bismuth(III) selenide in P21/m, absolute temperature 300 K by r²SCAN+rVV10 -> median mean free path of heat carriers 19 nm, median velocity of the phonons responsible for heat conduction 1.2 km s⁻¹, median τ of heat-carrying phonons 15 ps
Mg3PtO2(BO3)2 in C2/m, absolute temperature 300 K by r²SCAN -> median mean free path of heat carriers 58 nm, median velocity of the phonons responsible for heat conduction 3.7 km s⁻¹, median τ of heat-carrying phonons 16 ps
IrAsTe in P213, absolute temperature 600 K by r²SCAN -> median mean free path of heat carriers 60 nm, median velocity of the phonons responsible for heat conduction 2.7 km s⁻¹, median τ of heat-carrying phonons 19 ps
ZrCuSiAs-type LaZnAsO in P4/nmm, at 300 K by r²SCAN -> median mean free path of heat carriers 22 nm, median velocity of the phonons responsible for heat conduction 2.4 km s⁻¹, median τ of heat-carrying phonons 11 ps